DFT results

We ran r2SCAN+rVV10 on Mo on Ge's site in Ge4SeS3 (space group P-1) (an ordered alloy, on the 2i site with 3 S neighbours at a mean 2.44 Å) and found that its Bader charge on Mo for defect charge state q = +1 is 1.28 e, its Bader charge on Mo for defect charge state q = 0 is 1.09 e, its Bader charge on Mo for defect charge state q = -1 is 0.94 e and its Bader charge on Mo for defect charge state q = -2 is 0.82 e.